DFT results

## amorphous Ga-Zn-O with Ga:Zn = 1:2, O atom (of a hydroxyl; neighbours Ga at 1.84 Å (which has 4 O), Ga at 1.88 Å (4 O); H at 0.996 Å; 1.0 Å from the defect) at interstitial H (charge -1; as a hydroxyl; nearest metals Ga at 2.4 Å, Ga at 2.5 Å, Zn at 2.8 Å, Ga at 2.8 Å and Zn at 3.3 Å)
r2SCAN ΔSCF results
remark: a learned potential made the glass; it may ionize in a larger cell; metals trap two of the electrons, and in HSE06 such forms are almost never as stable as charge +1; includes a lasting rearrangement of the glass; without the cell's charged background, about 0.2 eV higher per unit of positive charge
O 1s binding energy relative to the average for oxygen in the defect-free film: 1.87 eV

## amorphous In-Zn-O with In:Zn = 1:1, O atom (of those within 4 Å) whose 1s level changes most at interstitial H (charge -1)
LAK ΔSCF on r2SCAN geometries results
remark: not checked against measurements; a learned potential made the glass; without the cell's charged background, about 0.2 eV higher per unit of positive charge; some sites may ionize in a larger cell; some sites aren't minima in HSE06; some sites include a lasting rearrangement of the glass; most sites probably have a lower form
ΔE_B(O 1s) relative to the O average in the defect-free film (mean of 29 sites): -0.35 eV
O 1s chemical shift with respect to the average O 1s binding energy in the defect-free film, lowest of 29 sites: -1.13 eV
O 1s BE shift vs. the defect-free film's O mean (highest of 29 sites): 0.35 eV
average O 1s BE shift for the 4 sites with 2 In and 1 Zn nearest neighbors (vs. the O mean in the defect-free film): -0.54 eV
average O 1s BE shift for the 5 sites with 2 In and 2 Zn nearest neighbors (vs. the O mean in the defect-free film): -0.31 eV
O 1s BE shift vs. the defect-free film's O mean (average of the 6 sites with 3 In as bonded neighbors): -0.54 eV